Calculated properties

Q: What does r2SCAN+D3(BJ) give for GeS2 in Ibam?
A: The mean electron effective mass is 0.64 electron masses.

Task: estimate the r2SCAN+rVV10 result for PbZnS2 in P-6m2 (remark: doubtful).
Answer: mean electron effective mass 0.91 electron masses

Task: estimate the r2SCAN meta-GGA result for LiNbO3-type MnTiO3 (remark: doubtful).
Answer: mean electron effective mass 2.59 electron masses

Q: What does DFT (PBE) give for HfSn3O8 in Pmmm?
A: The mean electron effective mass is 0.19 electron masses.

Q: What does DFT (PBE) give for TiSiO4 in F-43m (at 5 GPa)?
A: The mean electron effective mass is 3.51 electron masses.

Task: estimate the DFT (PBEsol) result for ordered GaP0.2As0.8 in R3m (+1.5% biaxial strain in the (0001) plane, other dimensions held).
Answer: mean electron effective mass 0.03 electron masses

Q: What does r2SCAN+D3(BJ) give for Ge11Si in P3m1 (remark: doubtful)?
A: The mean electron effective mass is 0.07 electron masses.

Q: What does DFT (PBE) give for GeZn4O5 in R3m (remark: doubtful: the gap is so narrow that the bands may be inverted)?
A: The mean electron effective mass is 0.20 electron masses.

Task: estimate the DFT (PBEsol) result for La2ScAlO6 in P-6m2.
Answer: mean electron effective mass 1.00 electron masses

Task: estimate the rev-vdW-DF2 result for BaCdAsF in P4/nmm (+2% uniaxial strain along [001]).
Answer: mean electron effective mass 0.19 electron masses

Task: estimate the LAK result for HfSi3C4 in P3m1 (remark: doubtful).
Answer: mean electron effective mass 0.85 electron masses

Q: What does PBEsol+D3(BJ) give for In2GaAlO6 in P-6m2?
A: The mean electron effective mass is 0.22 electron masses.

Q: What does PBE+D3 give for Sr3AsCl3 in Pm-3m (on the lattice of Sr3PCl3)?
A: The mean electron effective mass is 0.40 electron masses.

Task: estimate the DFT (PBEsol) result for Rb6ClBr5 in C2/m (-1% biaxial strain in the (100) plane).
Answer: mean electron effective mass 0.31 electron masses

Q: What does PW91 give for ordered Ga0.5Al0.5N in Pmn21 (+3% biaxial strain in the (100) plane)?
A: The mean electron effective mass is 0.23 electron masses.

Q: What does r2SCAN meta-GGA give for Hf2ZrTiO8 in C222 (+0.5% biaxial strain in the (001) plane) (remark: doubtful)?
A: The mean electron effective mass is 0.98 electron masses.

Q: What does DFT-LDA give for Li2PbMgP2O8 in P-3 (+0.8% uniaxial strain along [11-20]) (remark: doubtful)?
A: The mean electron effective mass is 0.71 electron masses.

Q: What does DFT (PBEsol) give for cubic PbTiO3 in Pm-3m (at 12 GPa) (remark: doubtful)?
A: The mean electron effective mass is 0.61 electron masses.

Q: What does GLLB-SC give for ordered Ge1.5Si1.5N4 in Cc (+2% biaxial strain in the (001) plane)?
A: The mean electron effective mass is 0.36 electron masses.

Q: What does r2SCAN+rVV10 give for ordered In0.25Ga0.75Se in P3m1 (+2% biaxial strain in the (0001) plane)?
A: The mean electron effective mass is 0.11 electron masses.

Q: What does optB88-vdW give for ordered Si0.5Ge0.5 in R-3m?
A: The mean electron effective mass is 0.04 electron masses.

Q: What does SCAN give for Li2NbBiO6 in R-3 (+2.25% biaxial strain in the (0001) plane)?
A: The mean electron effective mass is 0.65 electron masses.

Q: What does DFT (PBE) give for ScAlO3 in R3 (on the lattice of GaAlO3)?
A: The mean electron effective mass is 2.48 electron masses.

Q: What does r2SCAN+rVV10 give for baddeleyite-type TiO2?
A: The mean electron effective mass is 1.95 electron masses.
In the lab, TiO2 (anatase, I41/amd) shows an electron mass of 1 m_e (approximate).

Q: What does DFT (PBEsol) give for Ba2TiZrO6 in P4/mmm (at 4.5 GPa) (remark: doubtful)?
A: The mean electron effective mass is 0.64 electron masses.

Q: What does DFT (PBE) give for ordered Hf0.75Zr0.25O2 in P-4m2?
A: The mean electron effective mass is 0.98 electron masses.

Task: estimate the r2SCAN meta-GGA result for Zn2YNbO6 in Cc (remark: doubtful).
Answer: mean electron effective mass 3.57 electron masses

Q: What does DFT (PBE) give for Cs4SnO4 in C2/c?
A: The mean electron effective mass is 0.38 electron masses.

Q: What does DFT-LDA give for Ge4N4OS in Cm (+1% uniaxial strain along [010])?
A: The mean electron effective mass is 0.29 electron masses.

Task: estimate the r2SCAN meta-GGA result for Al3As2Sb in I-4m2 (remark: doubtful).
Answer: mean electron effective mass 0.16 electron masses

Q: What does DFT-LDA give for TlMnF3 in Pm-3m?
A: The mean electron effective mass is 0.48 electron masses.

Q: What does DFT (PBE) give for β-tridymite SiO2 in P63/mmc (-1% biaxial strain in the (11-20) plane)?
A: The mean electron effective mass is 0.58 electron masses.
Measurements on SiO2 (amorphous) find an electron mass of 0.5 m_e (film, tunnelling effective mass, thermally grown thin oxide, Fowler-Nordheim tunnelling).